Calculated properties

Within DFT-PBE, the potassium iron oxide KFeO₃ (Fd-3m) is found to have a net magnetic moment μ of 0.60 μB/atom.

Within r2SCAN+rVV10, Gd₈C₄Br₃ (R-3m) is found to have a calculated density of 7.72 g cm⁻³, a ΔE vs. competing phases of 23 meV per atom, a cohesive energy of 5.61 eV atom⁻¹ and an electronic density of states at the Fermi level N(EF) of 0.28 per eV per atom.